Computed values

Task: estimate the r2SCAN+SOC result for Mo3Al8 (C2/m) (remark: The undoped crystal's own electrons and holes change the coefficient by 10 μV/K or more up to 10²⁰ per cm³ at 300 K, up to 10²¹ at 600 K and up to 10²¹ at 900 K, and the second set's often at heavier doping and lower temperature too. Those values, of which some even have their sign reversed, hang on the overlap, and on giving electrons and holes the same relaxation time. HSE06 gives these bands a gap of 0.18 eV).
Answer: undoped Seebeck coefficient (third, 300 K) 7 μV/K, undoped Seebeck coefficient (third, 600 K) -9 μV/K and undoped Seebeck coefficient (third, 900 K) -24 μV/K

Task: estimate the r²SCAN result for HfTe4 (P4/mcc).
Answer: plasma energy 1.7 eV, root mean square Fermi speed 0.55 ×10⁶ m/s, states of both spins at Fermi level 0.12 per eV per atom, electron phonon coupling lambda 0.17, transport electron phonon coupling 0.19 and phonon energy below which half of the transport coupling lies 8.6 meV

Task: estimate the r2SCAN and PBEsol+U result for CrLaS3 (Pnma).
Answer: highest polar longitudinal frequency 374 cm-1

Q: What does HSE06+SOC give for electrons in BaSr2GaO4F (I4/mcm)?
A: The Seebeck coefficient at 900 K (doping 1e+18 per cm³) is -516 μV/K, the Seebeck coefficient at 900 K (doping 1e+19 per cm³) is -320 μV/K and the Seebeck coefficient at 900 K (doping 1e+20 per cm³) is -142 μV/K.

Task: estimate the r2SCAN+rVV10 result for Ba2MnSe2Te (Pnma) (T = 300 K).
Answer: lattice thermal conductivity (a) 1.6 W/(m K), lattice thermal conductivity (b) 2.1 W/(m K) and lattice thermal conductivity (c) 1.4 W/(m K)

Task: estimate the r2SCAN+rVV10 result for ordered Hf0.5Zr0.5S3 (Pm) (T = 300 K).
Answer: frequency below which heat is carried (50%) 57 cm-1 and frequency below which heat is carried (90%) 142 cm-1

Task: estimate the r2SCAN+U result for CaO5V2 (Pmmn).
Answer: thermal pressure at 300 K (a) 3.3 MPa/K, thermal pressure at 300 K (b) 2.2 MPa/K and thermal pressure at 300 K (c) 1.9 MPa/K

Task: estimate the r2SCAN+SOC result for n-type conduction in Rb2TiF6 (rubidium hexafluorotitanate) (P63mc) (remark: The electrons are so heavy that they may hop rather than move in bands, which the calculation assumes).
Answer: Seebeck coefficient at 900 K (doping 1e+18 per cm³) -913 μV/K, Seebeck coefficient at 900 K (doping 1e+19 per cm³) -714 μV/K, Seebeck coefficient at 900 K (doping 1e+20 per cm³) -516 μV/K and Seebeck coefficient at 900 K (doping 1e+21 per cm³) -316 μV/K

Q: What does r²SCAN give for LiBaPO4 (lithium barium phosphate) (P31c)?
A: The energy above hull is 7 meV/atom, the cohesive energy is 5.55 eV/atom and the density is 4.03 g/cm³.

Q: What does r²SCAN give for rhombohedral aluminum carbide (R-3m)?
A: The specific heat at 300 K is 0.808 J/(g K).

Task: estimate the r2SCAN+rVV10 result for ordered AgTe0.5S0.5 (Cmc21).
Answer: mean on site force constant (Ag) 52 N/m, mean on site force constant (Te) 106 N/m and mean on site force constant (S) 99 N/m

Q: What does r2SCAN+rVV10 give for CdNa4P2 (R-3m)?
A: The rms displacement along one axis at 0 K (Na) is 0.076 Å, the rms displacement along one axis at 0 K (Cd) is 0.049 Å and the rms displacement along one axis at 0 K (P) is 0.058 Å.

Q: What does r²SCAN give for NS3Tb3 (Pnma) (T = 600 K)?
A: The frequency below which heat is carried (50%) is 47 cm-1 and the frequency below which heat is carried (90%) is 177 cm-1.

Q: What does r²SCAN give for La5O12Pt2 (C2/m)?
A: The formation energy is -2.72 eV/atom.

Q: What does HSE06+SOC give for AgCuIn2Te4 (I-4)?
A: The undoped Seebeck coefficient (600 K) is -413 μV/K and the undoped Seebeck coefficient (900 K) is -264 μV/K.

Q: What does r²SCAN give for spinel CdO4Rh2 (T = 600 K)?
A: The median free path (heat carriers) is 43 nm, the median speed (heat carriers) is 2.8 km/s and the median lifetime (heat carriers) is 14 ps.